Calculated properties

r2SCAN+rVV10 predicts that a free-standing (101) film of 8 cation layers cut from non-polar orthorhombic (Pbcn) Hf0.5Zr0.5O2 (indexed on a 4.9 × 5.7 × 5.2 Å cell, Hf and Zr in alternate planes, with 2 H2O taken up on each face per 41 Å² cell) (remark: the same calculation in HSE06 missed its lab check; it may have no barrier to the lower form; sensitive to the arrangement of H; only metastable; the k-mesh can miss a band edge) has an ionization energy from the bulk VBM at the surface with the higher vacuum level of 7.03 eV and an ionisation potential from the bulk valence band maximum at the lower-vacuum-level face of 6.91 eV. r2SCAN+rVV10 gives a vacuum-separated HfO$_2$ (110) slab containing 8 cation planes and constructed from the tetragonal structure (space group P42/nmc) (3.6 × 3.6 × 5.2 Å cell setting, bare surfaces, lateral lattice parameters relaxed, areas from the unrelaxed slab) (remark: the same calculation in HSE06 missed its lab check; the k-mesh can miss a band edge) an ionization energy from the bulk VBM at the surface with the higher vacuum level of 8.41 eV and an ionisation potential from the bulk valence band maximum at the lower-vacuum-level face of 8.32 eV.